{"compound": "tetragonal Pd₅AgP", "space_group": "P4/mmm", "system": "pair: Ag Pd", "method": "PET-MAD, in a cluster expansion on structures that the potential relaxed and DFT didn't", "remark": "or higher", "temperature at which the structure becomes fully disordered in a cluster expansion trained on machine-learning potential energies [K]": 4000}
{"compound": "KAlSn", "space_group": "P4/nmm", "system": "pair: Al Sn", "method": "PET-MAD, in a cluster expansion on structures that the potential relaxed and DFT didn't", "remark": "or higher", "temperature at which the structure becomes fully disordered in a cluster expansion trained on machine-learning potential energies [K]": 4000}
{"compound": "tetragonal LiLaBiSb", "space_group": "P4/nmm", "system": "pair: Bi Sb", "method": "PET-MAD, in a cluster expansion on structures that the potential relaxed and DFT didn't", "remark": "or higher", "temperature at which the structure becomes fully disordered in a cluster expansion trained on machine-learning potential energies [K]": 4000}